First-principles data

H-terminated Si(001)-(2×1), band of the wag of BH2 bonded to two Si (mixed with the antisymmetric Si-B stretch of BH2 bonded to two Si; bend of SiH bonded to B and two Si; one mode per cell) at the reacting site after the step BH3(g) + H* → BH2* + H2(g) (at a surface Si atom), 2.4 nm² cell
functional: r2SCAN+rVV10
remark: the product may have lower forms
harmonic frequency: 771 cm^-1
ν̃_harm with H replaced by ²H: 676 cm^-1